Within rev-vdW-DF2, ordered Sn$_{0.5}$Ge$_{0.5}$Sb$_4$S$_7$ (P2/m) is found to have a ρ of 4.675 g cm⁻³, an average nearest-neighbor distance ⟨d$_{NN}$⟩ of 2.707 Å, a lattice parameter a of 6.806 Å, a b lattice parameter of 3.916 Å, a c-axis lattice parameter of 21.52 Å and a ∠(a, c) of the conventional cell of 90.20 deg.
Within DFT (PBE), Fe7Pd (Cmmm) is found to have a ρ of 8.489 g cm⁻³, an average nearest-neighbor distance ⟨d$_{NN}$⟩ of 2.450 Å, a lattice parameter a of 2.900 Å, a b lattice parameter of 4.149 Å, a c-axis lattice parameter of 16.17 Å and an average nearest-neighbor distance at the 8-coordinate Pd site of 2.582 Å.